Calculated properties

According to r²SCAN+rVV10 with HSE06 band edges, C2/m Sc2Si2O7(010) on R3m Sb2TeSe2(0001) has a VBO (Sc2Si2O7 relative to Sb2TeSe2) of -2.21 eV and a CBO (Sc2Si2O7 relative to Sb2TeSe2) of 3.67 eV. At the dielectric-dependent PBE0 level, amorphous CaSiO3 on GaN (remark: a learned potential made the glass) shows a calculated gate dielectric bandgap of 7.343 eV. At the r²SCAN+rVV10 with HSE06 band edges level, TmNiSb (110) on a La2Hf2O7 (110) substrate (remark: 4f levels left out) shows a VBO (TmNiSb relative to La2Hf2O7) of 4.36 eV and a CBO (TmNiSb relative to La2Hf2O7) of -1.16 eV. According to r²SCAN+rVV10, Si (111) deposited on ZrS2 (0001) has a shortest film–substrate distance of 2.20 Å. At the r²SCAN with HSE06 band edges level, Ta2Ni on top of ZnSe (110) (remark: this method failed its lab check) shows a Schottky barrier Φn of 0.82 eV and a Schottky barrier Φp of 1.47 eV. At the r²SCAN with HSE06 band edges level, RhSi on top of InAlAs2 (110) (remark: this method failed a lab check: a barrier's change between two contacts on one III–V crystal; this method failed a lab check: a barrier's change between two nitrides or other such compounds on Si or Ge) shows a Schottky barrier Φn of 0.57 eV and a Schottky barrier Φp of 0.79 eV. According to r2SCAN meta-GGA, a crystalline MoTa electrode on amorphous ZrO2 (remark: a learned potential made the glass) has an electrode work function (WF) after interface cleavage of 4.637 eV and a work per unit area to separate the interface without relaxation of 3.203 J m-2. According to r²SCAN+rVV10, ZnGeN2 (010) deposited on InGaP2 (112) [zincblende (110)] has a work of separation (WoS) of 1.51 J m-2, a shortest film–substrate distance of 1.72 Å and an interface dipole barrier of 0.12 eV. According to r²SCAN with HSE06 band edges, MoIr on O-terminated diamond(001) (remark: this method failed its lab check) has a Schottky barrier Φn of 2.52 eV and a Schottky barrier Φp of 2.78 eV. At the r²SCAN+rVV10 with HSE06 band edges level, Al (111)/1L-MoSe2 (remark: this method failed a lab check: a barrier's change between two contacts, against spectra) shows a Schottky barrier Φn of 0.492 eV and a Schottky barrier Φp of 1.313 eV. According to r²SCAN+rVV10 with HSE06 band edges, LiCl (100) on a Ge (100) substrate has a VBO (LiCl relative to Ge) of -3.58 eV and a CBO (LiCl relative to Ge) of 3.64 eV. At the a dielectric-dependent hybrid + SOC level, the interface of KTaO3 with K0.5Ag0.5Ta0.75Nb0.25O3 on a (001) KTaO3 substrate (remark: this method failed a lab check: barrier for electrons) shows a CBO (K0.5Ag0.5Ta0.75Nb0.25O3 relative to KTaO3) of -0.234 eV.